Simulation summary

Within SevenNet-0 (machine-learned potential), Ir3Au (space group R-3m) ((0001)-plane biaxial strain: +2%, cell clamped out of plane) is found to have a strain-induced change in total energy of 21.82 meV atom⁻¹ and a mean in-plane stress σ_∥ (positive = tensile) of 10.79 GPa.
CdZn3O4 (space group R3m) (-2.4% biaxial strain in the (11-20) plane) was studied in DFT-PBEsol (remark: doubtful: two programs disagree under PBEsol), where its strain-induced change in total energy equals 8.097 meV atom⁻¹.
TaAsO5 (space group P4/nmm) (-3.6% [110] uniaxial strain) was studied in r²SCAN+rVV10, where its strain-induced change in total energy equals 8.111 meV atom⁻¹ and its axial stress under uniaxial loading (tensile positive) equals -5.561 GPa.
Within DFT-PBEsol, Cd3HgS2Se2 (space group R3m) (+3% (10-10) biaxial strain) is found to have a strain-induced change in total energy of 10.94 meV atom⁻¹ and a mean in-plane stress σ_∥ (positive = tensile) of 2.183 GPa.
Within DFT-PBEsol, TaNb5As2P4 (space group Imm2) ((001)-plane biaxial strain: -3%, cell clamped out of plane) is found to have a strain-induced change in total energy of 48.25 meV atom⁻¹ and a mean in-plane stress σ_∥ (positive = tensile) of -17.15 GPa.
wurtzite AlN (space group P63mc) (+2.25% shear strain between [0001] and [1-100]) was studied in PET-OMat-S+D3(BJ) (machine-learned potential), where its strain-induced change in total energy equals 1.839 meV atom⁻¹ and its shear stress τ equals 2.550 GPa.
silicon monotelluride (space group Cmc21) ((010)-plane biaxial strain: -3%, cell clamped out of plane) was studied in rev-vdW-DF2, where its strain-induced change in total energy equals 17.40 meV atom⁻¹ and its mean in-plane stress σ_∥ (positive = tensile) equals -3.497 GPa.
HfAuCu4 (space group F-43m) (-1% (001) biaxial strain) was studied in PET-OMat-S (machine-learned potential), where its strain-induced change in total energy equals 2.239 meV atom⁻¹ and its mean in-plane stress σ_∥ (positive = tensile) equals -2.648 GPa.
Within AM05, Cs2H2FCl3 (space group Fmm2) (-2.4% [100] uniaxial strain) is found to have a strain-induced change in total energy of 0.867 meV atom⁻¹ and an axial stress under uniaxial loading (tensile positive) of -0.345 GPa.
InAl6N7 (space group R3m) (-0.5% [0001] uniaxial strain) was studied in SevenNet-0+D3(BJ) (machine-learned potential), where its strain-induced change in total energy equals 0.312 meV atom⁻¹ and its axial stress under uniaxial loading (tensile positive) equals -1.798 GPa.
Within r²SCAN+D3(BJ), CdHg5S2Se4 (space group P1) (-1% biaxial strain in the (001) plane) is found to have a strain-induced change in total energy of 1.255 meV atom⁻¹ and a mean in-plane stress σ_∥ (positive = tensile) of -0.720 GPa.
ordered Si0.1Ge0.9 (space group I-4m2) (+1.6% [110] uniaxial strain) was studied in DFT (LDA), where its strain-induced change in total energy equals 1.882 meV atom⁻¹ and its axial stress under uniaxial loading (tensile positive) equals 1.761 GPa.
Within DFT (LDA), Y2ScInN4 (space group P4/mmm) (-1.5% (001) biaxial strain) is found to have a strain-induced change in total energy of 8.063 meV atom⁻¹ and a mean in-plane stress σ_∥ (positive = tensile) of -6.598 GPa.
AgCNS (space group Pnnm) (-1.5% (001) biaxial strain) was studied in DFT (LDA), where its strain-induced change in total energy equals 1.056 meV atom⁻¹ and its mean in-plane stress σ_∥ (positive = tensile) equals -0.635 GPa.
CaCuTeF (space group P4/nmm) (-1.5% biaxial strain in the (001) plane) was studied in DFT-PBEsol, where its strain-induced change in total energy equals 2.810 meV atom⁻¹ and its mean in-plane stress σ_∥ (positive = tensile) equals -1.539 GPa.
Fr4Na4Te3Se (space group I4mm) (+1% [110] uniaxial strain) was studied in r²SCAN+D3(BJ), where its strain-induced change in total energy equals 0.342 meV atom⁻¹ and its axial stress under uniaxial loading (tensile positive) equals 0.247 GPa.